First-principles data

ordered In0.5Ga0.5Sb (space group P3m1), pressurized to 1 GPa | LDA | volume 30.4 Å³ per atom
AgCo (space group P-6m2), ε_biax = -3% in the (11-20) plane | PBEsol | lattice constant a 2.630 Å | lattice constant c 4.341 Å | density 10.32 g/cm³ | mean distance to the nearest neighbour 2.630 Å | shortest distance from Co to its first shell of neighbours 2.630 Å | longest distance from Co to its first shell of neighbours 2.762 Å
Si6GeC5 (space group P31m) | HSE06@PBE | theoretical smallest direct gap 2.341 eV
PtSn2ZrS8 (space group C2/m) | PET-OMAD-S (machine-learned potential) | lowest optical phonon at the zone centre (negative if imaginary) -74.19 cm⁻¹
VTi (space group Pmmn), at the lattice parameters of TiTa | PBEsol | mean distance to the nearest neighbour 2.740 Å | mean distance from the V site to its 12 nearest neighbours 2.918 Å
NbTi3C4 (space group R-3m), +2% biaxial strain in the (0001) plane, other dimensions held | LDA | density of states within about 0.2 eV of the Fermi level 0.251 states/eV per atom | energy relative to the unstrained cell 16.73 meV/atom | mean in-plane stress, positive in tension 13.04 GPa
AlFe3O6 (space group R3), uniaxial strain ∥ [0001]: +0.8% | rigid-ion Morse (force field) | energy relative to the unstrained cell 0.543 meV/atom | uniaxial stress, positive in tension 2.360 GPa
Ge2ZrTiO6 (space group R3m), +1.2% uniaxial strain along [0001] | PBEsol | energy relative to the unstrained cell 0.471 meV/atom | uniaxial stress, positive in tension 1.223 GPa